Calculated properties

According to RPBE ΔSCF on r2SCAN+rVV10 geometries, a C atom (in C2H5; bonded to 3 H and C) of the adsorbed product of the step ZnEt2 → ZnEt* + Et* on clean Cu(110) (coverage 0.93 per nm²) (remark: its lab check passed, but had no case like this; the product may have lower forms) has a binding energy of the C 1s photoemission line (zero at the Fermi level, calibrated using one measured line) of 284.23 eV.

According to HSE06 ΔSCF on r2SCAN+rVV10 geometries, a C atom (in C8H24N4Ta; bonded to 3 H and N; one of 8 alike) of the adsorbed product of the step O-H* + Ta(NMe2)5 → O-Ta(NMe2)4* + HNMe2 on am-Ta2O5 with a surface OH concentration of 4.7 per nm² (coverage 0.79 per nm²) (remark: its lab check passed, but had no case like this; one small patch, and a learned potential made the glass; the surface is metastable, as it has a lower form; the product may have lower forms) has a C 1s binding energy (referenced to the vacuum level of the adsorbate-free surface, calibrated to one measured line) of 289.77 eV.

At the HSE06 ΔSCF on r2SCAN+rVV10 geometries level, a C atom (bonded to 3 H and C; C-C 1.53 Å; one of 3 alike) of intact adsorbed W(NtBu)2(NMe2)2 on bare (0001) β-Si3N4 (coverage 0.67 per nm²) (remark: its lab check passed, but had no case like this; the surface is metastable, as it has a lower form; partly dissociated, with a bond stretched by over 18%) shows a C 1s binding energy (referenced to the vacuum level of the adsorbate-free surface, calibrated to one measured line) of 290.07 eV.

According to PBEsol ΔSCF on r2SCAN+rVV10 geometries, a C atom (bonded to H and 2 C; one of 5 alike) of intact adsorbed aniline on hydroxylated (0001) surface of hexagonal La2O3 with 10.0 OH groups per nm² (coverage 0.83 per nm²) (remark: its lab check passed, but had no case like this; one of several forms of this termination; the surface is metastable, as it has a lower form; a bond of the surface opens; a little less sure, as it converged slowly) has a C 1s binding energy (referenced to the vacuum level of the adsorbate-free surface, calibrated to one measured line) of 288.95 eV.

According to r2SCAN ΔSCF on r2SCAN+rVV10 geometries, a C atom (in C2H6N; bonded to 3 H and N; one of 2 alike) of the adsorbed product of the step Ti(NMe2)4 → Ti(NMe2)3* + NMe2* on clean Pt(111) (coverage 0.94 per nm²) (remark: its lab check passed, but had no case like this; the program warned about the relaxation's electronic state; the product may have lower forms) has a binding energy of the C 1s photoemission line (zero at the Fermi level, calibrated using one measured line) of 285.00 eV.

At the r2SCAN ΔSCF on r2SCAN+rVV10 geometries level, a C atom (in C14H20HfO; bonded to 3 C, and to Mo of the surface) of reacted Hf(MeCp)2Me(OMe) (rearranged) on clean Mo(110) (coverage 0.65 per nm²) (remark: its lab check passed, but had no case like this; other products may be lower) shows a binding energy of the C 1s photoemission line (zero at the Fermi level, calibrated using one measured line) of 283.94 eV.

According to r2SCAN ΔSCF on r2SCAN+rVV10 geometries, a C atom (in C9H16HfN2; bonded to 2 H, N and Hf) of the adsorbed product of the step O-Hf(C5H5)(NMe2)2* + O → O-Hf(C5H5)(NMe2)(NMeCH2)* + OH (earlier: HfCp(NMe2)3 binds at O-H and loses NMe2 as HNMe2) on monoclinic HfO2(-111) hydroxylated to 2.3 bridged and 2.3 terminal OH groups/nm² (coverage 0.76 per nm²) (remark: its lab check passed, but had no case like this; the product may have lower forms) has a C 1s binding energy (referenced to the vacuum level of the adsorbate-free surface, calibrated to one measured line) of 289.55 eV.

At the r2SCAN ΔSCF on r2SCAN+rVV10 geometries level, a C atom (in C2H6Ga; bonded to 3 H and Ga; one of 2 alike) of the adsorbed product of the step GaMe3 → GaMe2* + Me* on bare w-ZnO(10-10) (coverage 0.75 per nm²) (remark: its lab check passed, but had no case like this; the product may have lower forms) shows a C 1s binding energy (referenced to the vacuum level of the adsorbate-free surface, calibrated to one measured line) of 288.91 eV.